DFT results

r2SCAN+rVV10 run on Hf2GeTe2 in R-3m, #166 finished: formation energy from the elements = -0.9 eV per atom
r2SCAN+rVV10 run on CuAlSn2P4 in I-4, #82 finished: formation energy from the elements = -0.3 eV per atom
r2SCAN run on hexagonal La(OH)3 in P63/m finished: formation energy from the elements = -2.1 eV per atom; vs experimental value: formation enthalpy = -1408.7 kJ/mol (298 K)
r2SCAN run on WOBr3 in C2/m, #12, ISPIN = 1 finished: formation energy from the elements = -1.1 eV per atom; vs experimental value: WOBr3 (phase not stated): formation enthalpy = -527 kJ/mol (single crystal)
r2SCAN run on UHfZr2N4 in R3m, #160 finished: formation energy from the elements = -1.9 eV per atom
r2SCAN+rVV10 run on La3P2 in Immm, #71 finished: formation energy from the elements = -1.4 eV per atom
r2SCAN run on Dy4TiS6 in C2/m, #12 finished: formation energy from the elements = -2.2 eV per atom
r2SCAN run on La3Ga in P63/mmc, #194 finished: formation energy from the elements = -0.3 eV per atom
r2SCAN run on K2S2O6 in P321, #150 finished: formation energy from the elements = -1.8 eV per atom; vs experimental value: formation enthalpy = -413.6 kcal/mol, or -1.794 eV/atom (298 K)
r2SCAN run on UV2O8 in C2/m, #12 finished: formation energy from the elements = -2.7 eV per atom
r2SCAN+rVV10 run on Tl2HgS2 in Pbam, #55 finished: formation energy from the elements = -0.3 eV per atom
r2SCAN+rVV10 run on Hg2SnCl6 in P1, #1 finished: formation energy from the elements = -1.0 eV per atom
r2SCAN run on MgAl2S4 in Pnma finished: formation energy from the elements = -1.4 eV per atom
r2SCAN run on SrGa2S4 in I-4, #82 finished: formation energy from the elements = -1.3 eV per atom
HSE06 run on ZnMoN2 in P63/mmc finished: formation energy from the elements = -0.3 eV per atom
HSE06 run on vacancy-ordered double perovskite Cs2GeCl6 in Fm-3m, #225 finished: formation energy from the elements = -1.5 eV per atom; vs experimental value: formation enthalpy = -1451 kJ/mol (single crystal, 298 K)
r2SCAN run on ThGeTe in I4/mmm, #139 finished: formation energy from the elements = -1.1 eV per atom
r2SCAN run on MoO2F2 in Cc, #9 finished: formation energy from the elements = -2.4 eV per atom; vs experimental value: MoO2F2 (phase not stated): formation enthalpy = -1200 kJ/mol (298 K)
r2SCAN run on Pa2C2S in P-3m1 finished: formation energy from the elements = -1.0 eV per atom
r2SCAN run on Na2BaTi2N4 in I41/acd finished: formation energy from the elements = -1.1 eV per atom
r2SCAN run on Zr3P2Te in P63/mmc, #194 finished: formation energy from the elements = -1.4 eV per atom
PBE run on B2 PdBe in Pm-3m finished: formation energy from the elements = -0.6 eV per atom
r2SCAN run on Ra2Pt in R-3m, #166 finished: formation energy from the elements = -0.6 eV per atom
r2SCAN run on CaAu2 in Fd-3m finished: formation energy from the elements = -0.7 eV per atom